First-principles data

With transition-state theory on rev-vdW-DF2//r2SCAN+rVV10, we obtain for (cyclopentadienyl)trimethoxohafnium adsorbed on a full inhibitor layer of (dimethylamino)trimethylsilane (bound by SiMe3(NMe2) + H* → SiC3H9* + C2H7N; 2.5 per nm²), less one molecule per cell, on amorphous HfO2 with 6.7 OH per nm² (1.19 nm² cell) (remark: not checked against measurements; one patch of a glass that a learned potential made; with estimated vibrations) a Arrhenius activation energy of molecular desorption (250 °C) of 1.15 eV, a log10 of the rate constant of molecular desorption in s⁻¹ (150 °C) of 9.5 and a log10 of the rate constant of molecular desorption in s⁻¹ (250 °C) of 12.1.